clean Ru(0001) surface, reaction PhSH → SPh* + H* (by S-H scission; PhSH = benzenethiol), 1.01 nm² of surface per supercell | rev-vdW-DF2//r2SCAN+rVV10 (remark: not checked against measurements) | reaction energy with the products still adsorbed and the surface annealed, referenced to the separated reactants -4.50 eV